Calculations on the (001) face of Mg₂Cu [Fddd] with DFT (r2SCAN) yield a surface energy σ of 1.08 J m-2. With r2SCAN+rVV10, we obtain for the (112̄) face of LaReO₄F₂ [P2₁/c] a surface energy σ of 0.53 J m-2. Calculations on the (112) surface of TaIrAs [Pnma] with DFT (r2SCAN) (remark: perhaps lowered by a distortion) yield a surface energy σ of 0.76 J m-2. With DFT (r2SCAN), we obtain for the (100) surface of LaFe4P2 [P42/mnm] a surface energy σ of 1.46 J m-2. With DFT (r2SCAN), we obtain for the (031) face of Li₄Ir₃Al₅ [Imm2] a surface energy σ of 1.25 J m-2. With DFT (r2SCAN), we obtain for the (101) face of BEL [C2/c] a surface energy σ of 1.28 J m-2. With DFT (r2SCAN), we obtain for the (103) face of Fe₂Ga [I4/mmm] a surface energy σ of 1.88 J m-2. Calculations on the (211) face of Sr₃Sn₄Se [I4/mcm] with r2SCAN+rVV10 yield a surface energy σ of 0.78 J m-2. Calculations on the (110) surface of Ba4Cd4Ge19 [I-43m] with DFT (r2SCAN) (remark: may be polar) yield a surface energy σ of 0.66 J m-2. With DFT (r2SCAN), we obtain for the (100) surface of Na2S [Pnma] a surface energy σ of 0.41 J m-2. With DFT (r2SCAN), we obtain for the (011) surface of RhAl [Pnma] a surface energy σ of 1.68 J m-2. With DFT (r2SCAN), we obtain for the (110) face of Ag₁₅Ge₂P₁₅N₃₂ [P1] (remark: may be polar) a surface energy σ of 1.55 J m-2.